Calculated properties

At the HSE06 on r²SCAN geometries level, an O atom (bonded to 2 Ga and 1 Zn; 2.58 Å from the defect) at an O vacancy (charge +2; the missing O was bonded to 1 Ga and 2 Zn; nearest metals Zn at 1.9 Å, Zn at 2.0 Å, Ga at 2.2 Å, Zn at 3.3 Å and Ga at 3.5 Å) in a-InGaZnO₄ at a low density of 5.24 g/cm³ (remark: such values missed their lab check; a learned potential made the glass) shows a ¹⁷O NMR quadrupolar coupling parameter C_Q of -5.24 MHz.